With r2SCAN+rVV10, we obtain for the band of the antisymmetric C-H stretch of CH3 bonded to N (the highest in wavenumber of 3 such; 3 modes per cell) at the reacting site after the step Hf-O-H* + SiH(NMe2)3 → Hf-O-SiH(NMe2)2* + HNMe2 (earlier: HfCl4 binds at O-H and loses Cl as HCl, then H2O replaces the grafted group's Cl with OH, releasing HCl (three times)) on α-cristobalite SiO2(101) with 4.9 single silanols per nm² (1.6 nm² cell) (remark: such values missed their lab check in r2SCAN+rVV10; the product may have lower forms) a harmonic wavenumber of the band's lowest mode of 3106 cm-1 and a harmonic wavenumber of the band's highest mode of 3134 cm-1.
With r2SCAN+rVV10, we obtain for the band of the Ir-H stretch of IrH bonded to 9 Ir (2 modes per cell) at the reacting site after the step H2 → H* + H* (H2 dissociates at a bond to H) on bare Ir(111) (1.0 nm² cell) (remark: such values missed their lab check in r2SCAN+rVV10; the product may have lower forms) a harmonic wavenumber of the band's lowest mode of 2195 cm-1 and a harmonic wavenumber of the band's highest mode of 2199 cm-1.
With r2SCAN+rVV10, we obtain for the band of the antisymmetric Si-C stretch of CH3 bonded to Si (mixed with the rock of CH3 bonded to Si; 2 modes per cell) at the reacting site after the step O-H* + SiMe3Cl → O-SiMe3* + HCl on (-111) facet of monoclinic HfO2 hydroxylated to 2.3 terminal and 2.3 bridging OH sites per nm² (supercell cross-section 1.3 nm²) (remark: such values missed their lab check in r2SCAN+rVV10; the product may have lower forms) a harmonic wavenumber of the band's lowest mode of 676 cm-1 and a harmonic wavenumber of the band's highest mode of 691 cm-1.
With r2SCAN+rVV10, we obtain for the band of the Si-O stretch of OH bonded to Si (mixed with the bend of OH bonded to Si; motion of the slab's own bonds; the higher in wavenumber of 2 such; 2 modes per cell) at the reacting site before the step O-H* + SiMe3(NMe2) → O-SiMe3* + HNMe2 on Si0.5Ge0.5(100), with OH on each dimer's Si and H on its Ge, on alternate sides of the row (1.2 nm² cell) (remark: one random arrangement of the alloy) a harmonic wavenumber of the band's lowest mode of 883 cm-1 and a harmonic wavenumber of the band's highest mode of 888 cm-1.
Calculations on the band of the scissor of NH2 bonded to Si (6 modes per cell) at the reacting site before the step N-H* + HfBr4 → N-HfBr3* + HBr on β-Si3N4(0001) with NH2 and NH coverages of 6.0 and 6.0 nm⁻² (supercell cross-section 1.5 nm²) with r2SCAN+rVV10 (remark: such values missed their lab check in r2SCAN+rVV10) yield a harmonic wavenumber of the band's lowest mode of 1522 cm-1, a harmonic wavenumber of the band's highest mode of 1538 cm-1, a harmonic wavenumber (as seen by a field normal to the surface) of 1537 cm-1 and a harmonic wavenumber (as seen by a field parallel to the surface) of 1524 cm-1.
With r2SCAN+rVV10, we obtain for the band of the antisymmetric Mo-O stretch of O bonded to Mo and Y (2 modes per cell) at the reacting site after the step O-H* + MoO2Cl2 → O-MoO2Cl* + HCl on hydroxylated bixbyite Y2O3(111), with 3.1 bridging OH per nm² (1.9 nm² cell) (remark: such values missed their lab check in r2SCAN+rVV10; the product may have lower forms) a harmonic wavenumber of the band's lowest mode of 904 cm-1, a harmonic wavenumber of the band's highest mode of 918 cm-1, a harmonic wavenumber (as seen by a field normal to the surface) of 917 cm-1 and a harmonic wavenumber (as seen by a field parallel to the surface) of 910 cm-1.
Calculations on the band of the antisymmetric deformation of CH3 bonded to N (the lower in wavenumber of 2 such; 2 modes per cell) at the reacting site after the step SiMe3(NMe2) → SiMe3* + NMe2* on clean W(110) surface (supercell cross-section 1.1 nm²) with r2SCAN+rVV10 (remark: such values missed their lab check in r2SCAN+rVV10; the product may have lower forms) yield a harmonic wavenumber of the band's lowest mode of 1369 cm-1 and a harmonic wavenumber of the band's highest mode of 1389 cm-1.
Calculations on the band of the N-C stretch of CH2 bonded to C and N (mixed with the N-C stretch of CH3 bonded to N; the higher in wavenumber of 2 such; 3 modes per cell) at the reacting site after the step N-H* + Hf(NEtMe)4 → N-Hf(NEtMe)3* + HNEtMe on Si(100)-(2×1) surface made up of H–Si–Si–NH2 dimers with all NH2 groups on one side of the row (supercell cross-section 1.2 nm²) with r2SCAN+rVV10 (remark: the product may have lower forms) yield a harmonic wavenumber of the band's lowest mode of 1166 cm-1, a harmonic wavenumber of the band's highest mode of 1182 cm-1, a harmonic wavenumber (as seen by a field normal to the surface) of 1167 cm-1 and a harmonic wavenumber (as seen by a field parallel to the surface) of 1173 cm-1.